Calculated properties

am-Al2O3 with a surface OH concentration of 7.2 per nm², surface O atom (bonded to 2 Al; 4.9 Å below the adsorbate-free surface's top heavy atom) beside reacted CF2 (turned into CH2F2O (with H2O from the slab, with no bond to the surface)), coverage 0.90 per nm² / r²SCAN ΔSCF on r²SCAN+rVV10 geometries (remark: its lab check passed, but had no case like this; one small patch, and a learned potential made the glass; the surface is metastable, as it has a lower form; other products may be lower) / O 1s core-level binding energy (CLBE, from the surface's pre-adsorption vacuum level, aligned to one measured peak) 534.59 eV / O 1s BE shift from the substrate signal -1.44 eV / initial-state contribution to the O 1s core-level shift relative to the substrate peak -1.38 eV / screening component of the substrate-referenced oxygen 1s binding-energy shift -0.06 eV
Mg-substituted polar orthorhombic HfO2 with Mg on 3.12% of cation sites and 1.56% of the O sites vacant to compensate it, (111) film at +1% biaxial strain, one quasi-random Hf31MgO63 cell, uniform polarization reversal with the polar and spacer layers swapping roles / r²SCAN+rVV10 (remark: not checked against measurements; another path to the same state is lower) / energy barrier to polarisation reversal, ΔE_b 79.5 meV per formula unit
AlN (aluminum nitride) (space group F-43m), shear displacement of 1/6[11-2] across the (111) slip plane, in the glide set, beside an intrinsic fault, as in twinning / r²SCAN (remark: not checked against measurements) / γ_us (normal relaxation only, referenced to perfect crystal) 2213 mJ/m² / fraction of the full slip at which the generalized stacking fault energy peaks, relaxed only along the normal 0.5 / maximum restoring stress, relaxation along the plane normal only 42.29 GPa / generalized stacking fault energy (GSFE) at the end of the slip path, referenced to the perfect crystal, relaxed only normal to the fault plane -170 mJ/m²
H-terminated Si(110) (apart from the reaction site), band of the symmetric stretch of H bonded to two Si (one mode per cell) at the reacting site after the step Si2H5* → SiH* + SiH4(g) (at two bonded surface atoms (Si-Si2H5 and Si-H)), 1.3 nm² cell / rev-vdW-DF2 (remark: the product may have lower forms) / harmonic vibrational wavenumber ν̃ 890 cm⁻¹
a-Si3N4 surface at coverages of 4.3 nm⁻² for NH2 and 4.3 nm⁻² for NH, Cl atom (bonded to Si; accepting 2 H bonds from N; one of 2 alike) of intact adsorbed SiCl4, coverage 0.86 per nm² / PBEsol ΔSCF on r²SCAN+rVV10 geometries (remark: its lab check passed, but had no case like this; one small patch, and a learned potential made the glass; the surface is metastable, as it has a lower form; a bond of the surface opens) / Cl 2p3/2 core-level binding energy (CLBE, from the surface's pre-adsorption vacuum level, aligned to one measured peak) 202.06 eV
SiC (space group P63mc), 4H polytype, in shear on (11-22) along [11-2-3], other stresses relaxed / r²SCAN (remark: this method missed its lab check) / τ_ideal (true shear stress, first peak) 58.1 GPa / ideal-strength-to-shear-modulus ratio 0.304
third intermediate in the aqueous cleavage of the Si-O bond of Si(OSiH3)2(OH)-OSiH3 (a cluster model of SiO2) by water (helped by F⁻), 3 further explicit waters, etchant at 1 mol/L, associative path; at this point: adduct / ωB97M-V/SMD//B3LYP-D4 / Wiberg bond index of the Si–O bond to the leaving group 0.35 / partial charge on the central Si from IAO population analysis 1.86 e / IAO partial charge of the leaving oxygen atom -0.86 e
a-SiO2 with 4.1 surface OH sites per nm², etch step (*O)SiF3 + FNO(g) → *ONO + SiF4(g) (FNO breaking the last Si-O back bond; once the site has reacted with 2 HF), at the Si that starts bonded to F at 1.56, F at 1.57, F at 1.57 and O at 1.60 Å, whose 1.60 Å bond breaks, 1.45 nm² cell / transition-state theory on RPBE//r²SCAN+rVV10 (remark: r2SCAN+rVV10 missed its lab check on barriers; a lower path may exist; one patch of a glass that a learned potential made; one site of one small amorphous model; the products lie above the transition state; the surface is metastable, as it has a lower form) / log10 of the reaction rate per free site in s⁻¹ from the gas phase at 1 Torr and 25 °C -6.9 / log10 of the reaction rate per free site in s⁻¹ from the gas phase at 1 Torr and 250 °C -3.3 / log10 of the reaction rate per free site in s⁻¹ from the gas phase at 1 Torr and 600 °C -1.2
gaseous Mn(EtCp)2⁻, singlet, anion of: bis(ethylcyclopentadienyl)manganese / ωB97X-D3(BJ) / ZPE correction 7.651 eV
bare Ru(0001), reaction HfCl4 → HfCl3* + Cl* at a full inhibitor layer of C6H6 (bound by C6H6 → C6H6*; 2.5 per nm²), 1.57 nm² cell / optB88-vdW//r²SCAN+rVV10 (remark: not checked against measurements; the inhibitors move aside, over an unknown barrier) / energy of the transition state with respect to the separated reactants 0.43 eV / energy barrier with respect to the adsorbed state 1.03 eV / E_TS(inhibited) − E_TS(uninhibited), each at its best site 2.68 eV / ΔE, separated reactants → adsorbed products 0.04 eV
freestanding ZrO2 membrane with (100) faces and 6 cation layers, derived from the polar oIII polymorph (Pca2_1), polar axis c, 1×2 cell, bare, doped with 2 Y for Zr and 1 O vacancy per 51 Å² cell, dopants in the second cation layer / r²SCAN on r²SCAN+rVV10 geometries (remark: the same calculation in r2SCAN+rVV10 missed its lab check; the doped film is only metastable; the doped film is only metastable with the dopants in the middle) / E_seg (vs. film center, negative = favorable) -0.109 eV per Y
H-containing amorphous SiBCN (8 at.% H, simulated as Si28B24N54C8H10), reaction Si-C + NH3 → Si-NH2 + H-C of one molecule with one Si-C bond, at one 1.93 Å bond picked for a low transition state, with the attacked Si bonded to 3 N and 1 C, and the leaving C to 2 B and 2 Si at angles of 95°, 112° and 129° to the bond / r²SCAN on r²SCAN+rVV10 geometries (remark: not checked against measurements; the glass is a bond-switching model; this glass's gap and easiest reactions may be those of defects) / energy of the pre-reaction complex relative to the gas-phase molecule and the bare glass -0.56 eV
amorphous In-Ga-Zn oxide (In:Ga:Zn = 4:2:3), In atom (neighbours O at 2.11, 2.13, 2.14 and 2.22 Å; nearest metal Ga at 3.14 Å; 1.69 Å from the defect) with the most spin in its sphere at an O vacancy holding one H (charge 0; as H on metal; the missing O was bonded to 1 In, 1 Ga and 2 Zn; nearest metals In at 1.7 Å, In at 2.2 Å, In at 2.3 Å, Zn at 2.9 Å and Ga at 3.4 Å) / LAK on r²SCAN geometries (remark: a learned potential made the glass; this form is never the stable one in HSE06) / N_s↑ − N_s↓ in the atom's PAW sphere 0.078 electrons / p component of the local spin magnetization in the PAW sphere 0.084 electrons / d-orbital spin population in the atom's PAW sphere 0.007 electrons
a-Y2Si2O7, reaction Y-O + H2O → Y-OH + H-O of one molecule with one Y-O bond, at one 2.26 Å bond picked for a low product, with the attacked Y bonded to 8 O, and the leaving O to 1 Si and 2 Y at angles of 98° and 141° to the bond / PBE0-D3(BJ) on r²SCAN+rVV10 geometries (remark: a learned potential made the glass) / calculated E_g (Γ point, unreacted cell without the molecule) 6.71 eV / calculated zone-centre energy gap of the cell before the neighbouring molecule reacts 6.77 eV
hydroxylated m-HfO2(-111) with terminal and bridging OH coverages of 2.3 and 2.3 nm⁻², O atom (in C8H11O2Si; bonded to C and Si, and to Hf of the surface; one of 2 alike) of the adsorbed product of the step O-H* + SiPh(OMe)3 → O-SiPh(OMe)2* + MeOH, coverage 0.76 per nm² / HSE06 ΔSCF on r²SCAN+rVV10 geometries (remark: its lab check passed, but had no case like this; the product may have lower forms) / O 1s core-level binding energy (CLBE, from the surface's pre-adsorption vacuum level, aligned to one measured peak) 537.09 eV / O 1s BE shift from the substrate signal 1.89 eV
SiH + Cl⁻ channel of DEA to gaseous SiHCl / r²SCAN-D4//ωB97X-D3(BJ) (remark: not checked against measurements) / thermodynamic threshold energy at 0 K 0.84 eV